r²SCAN predicts that LaPd₉Zn₃ [C2/m, no. 12] has an optical reflectivity R at 450 nm of 53 %, an optical reflectivity R at 550 nm of 53 %, an optical reflectivity R at 633 nm of 55 % and an optical reflectivity R at 650 nm of 56 %.

HSE gives MgIn₂IrO₆ [R3, no. 146] a theoretical E_gap of 1.53 eV.

r²SCAN predicts that Sr₂Rh₃PtAs₄ [P4̄m2, no. 115] has a density of 8.52 g cm⁻³.

r²SCAN predicts that Sr₂In₃Sn [Cm, no. 8] has a compression modulus of 39 GPa.

r²SCAN+rVV10 gives CsRb₂SrCl₅ [Immm, no. 71] an avg. Bader charge (Cs) of 0.90 e, an avg. Bader charge (Rb) of 0.87 e, an avg. Bader charge (Sr) of 1.59 e and an avg. Bader charge (Cl) of -0.84 e.

r²SCAN+U predicts that SrMn(PO4)2 [C2/m] has a magnetization M of 0.00 Bohr magnetons per atom.

r²SCAN+rVV10 gives rock salt americium antimonide a shear elastic modulus of 24.1 GPa, a modulus of elasticity of 62.2 GPa, a ν of 0.29, a density of 9.50 g cm⁻³, a bulk modulus of 49.6 GPa and a universal anisotropy index (5G_V/G_R + K_V/K_R − 6) of 4.5.

r²SCAN gives RhPtSn4 [P4/mmm] a cell volume per atom of 21.9 Å^3/atom.